Simulation summary

Mg₂Rh₂B (Immm)
functional: DFT-r2SCAN
bulk elastic modulus: 125 GPa

chalcopyrite BeGeP₂
functional: Boltzmann equation in r²SCAN
off-diagonal fraction κ_OD/κ_L at 300 K (BTE, r2SCAN): 0.34 %
highest-to-lowest directional ratio of lattice thermal conductivity κ_l at 300 K obtained by solving the BTE with r2SCAN force constants: 1.05
minimum over directions of the lattice thermal conductivity κ_l at 300 K from r2SCAN Boltzmann transport: 66.40 W/mK
mean phonon Γ/ω at 300 K (r2SCAN BTE): 0.21 %
lattice thermal conductivity (κ_xx + κ_yy + κ_zz)/3 at 300 K in r2SCAN: 68.0 W/mK

Cu10Si3 (P-43m)
functional: DFT-r2SCAN
volume: 11.8 Å³/atom

yttrium scandate (YScO₃) (P6₃cm), temperature: 300
functional: Boltzmann equation in r²SCAN
lattice thermal conductivity (κ_xx + κ_yy + κ_zz)/3 at 300 K in r2SCAN: 11.6 W/mK
minimum over directions of the lattice thermal conductivity κ_l at 300 K from r2SCAN Boltzmann transport: 11.22 W/mK
highest-to-lowest directional ratio of lattice thermal conductivity κ_l at 300 K obtained by solving the BTE with r2SCAN force constants: 1.06
mean phonon Γ/ω at 300 K (r2SCAN BTE): 1.73 %
off-diagonal fraction κ_OD/κ_L at 300 K (BTE, r2SCAN): 6.47 %
measured: YScO3 (cubic sesquioxide, Ia-3): thermal conductivity = 4.1 W/(m K) (single crystal, undoped)

tristrontium aluminate (Sr₃Al₂O₆) (P2₁/c)
functional: DFT-HSE06
volume: 15.3 Å³/atom

K₂MoO₂F₄ (Cm)
functional: r²SCAN+rVV10
ρ: 3.59 g/cc
energy relative to competing phases: -64 meV per atom
atomization energy per atom: 4.72 eV atom⁻¹
measured: K2MoO2F4 (tetragonal): density = 2.78 g/cm³ (from lattice constants, electron diffraction)

PtSnTe₂Cl₂ (R3̄m)
functional: DFT-HSE06
HSE06 electron DOS mass: 2.12 mₑ
n-type Fermi surface complexity factor N_v*K* from HSE06: 9.6
m_e* (HSE06, lightest direction): 0.37 mₑ
largest principal electron effective mass (HSE06): 1.08 mₑ
minimum vertical separation between the two lowest conduction bands near the CBM (HSE06): 0.60 eV
assured electron Fermi-surface complexity factor N_v*K* at the HSE06 level: 6.4

La₃Bi₂Te₃ (P6₃/mcm)
functional: r²SCAN+rVV10
volume: 33.0 Å³/atom

CaFeCoB₆ (Imm2)
functional: DFT-r2SCAN
volume: 8.8 Å³/atom

barium orthotitanate (Ba₂TiO₄) (Fmm2)
functional: DFT-r2SCAN
electronic dielectric constant: 4.63
lowest Γ-point optical vibrational wavenumber: 99 cm-1
maximum phonon frequency ω_max at Γ (with NAC): 623 cm-1
average polar-mode frequency ⟨ω⟩: 162 cm-1

HfMoTe₂Se₂ (P3̄m1)
functional: rev-vdW-DF2
volume: 25.1 Å³/atom

Rb₄SnO₄ (P2₁2₁2₁)
functional: DFT-r2SCAN
ρ: 4.22 g/cc
atomization energy per atom: 3.56 eV atom⁻¹